compound	functional	remark	log10(k_rev/s⁻¹) at 300 °C, per site at unit coverages
elementary step *MoF6 + *BH2 → *MoF5 + *BH2F on the Mo(321) surface	harmonic transition-state theory on rev-vdW-DF2	this method missed its lab check on barriers; a lower path, on which other bonds change too, may exist; only an estimate, as no saddle converged; a reactant or product has no intact minimum	-7.3